{"formula": "TiMoSe4", "sg": "#8", "case": "neutral Mo-on-Ti antisite (MoTi), 36-atom cell, from the pure elements", "xc": "rVV10", "formation energy [eV]": 0.86}
{"formula": "Cd2HgS3", "sg": "#156", "case": "(11-20) face, 6.2 Å film", "xc": "PBEsol+D3(BJ)", "ionization potential [eV]": 5.56}
{"formula": "Ba2Cu2HfS5", "sg": "#12", "case": "(010) face, 7.8 Å film", "xc": "r2SCAN+rVV10", "surface energy [J/m²]": 0.69}
{"formula": "SrRhBi", "sg": "#11", "case": "(010) face, 11.3 Å film", "xc": "DFT (PBEsol)", "work function [eV]": 3.43}
{"formula": "Cd2SnSe4", "sg": "#82", "case": "Sn-site vanadium, 1 in 5", "xc": "DFT (r2SCAN)", "lattice constant a [Å]": 5.846, "lattice constant c [Å]": 11.77, "mean distance from the doped site to its 4 nearest neighbours [Å]": 2.352, "change in volume per atom [%]": -1.041}
{"formula": "Mg15Si", "sg": "#187", "xc": "DFT (r2SCAN)", "lattice constant a [Å]": 6.280, "lattice constant c [Å]": 10.20}
{"formula": "Mg2Si2P3As", "sg": "#5", "xc": "r2SCANh", "theoretical widest gap near the Fermi level [eV]": 2.030, "theoretical gap between filled and empty levels [eV]": 2.030}
{"formula": "tin disulfide (SnS2)", "sg": "#166", "case": "Sn-site Sc (ScSn) (site 2 of 2), 1 in 12", "xc": "DFT (LDA)", "remark": "doubtful", "net spin moment of the cell [μB]": 0.425, "largest spin moment on one atom [μB]": 0.049}